Simulation summary

Crystal & Space group & Case & Functional & Result \\
\hline
monoclinic hafnium triselenide & P2_1/m & Rh_Hf, 1/8 substitution & DFT-r2SCAN & calculated energy gap between occupied and unoccupied states 0.000 eV \\
stannite-type SnHgCu2Te4 & - & - & MS1 & calculated energy gap between occupied and unoccupied states 0.000 eV \\
orthorhombic AlRbS2 & Ama2 & I_S (5-fold site), 1/16 substitution & DFT-r2SCAN & calculated energy gap between occupied and unoccupied states 1.170 eV \\
tetragonal ZnCdMg2O4 & P-4m2 & Ag_Zn, 1/8 substitution & DD-PBE0 & calculated energy gap between occupied and unoccupied states 2.340 eV; total spin magnetic moment of the cell 1 μB; max. atomic spin moment ms 0.423 μB \\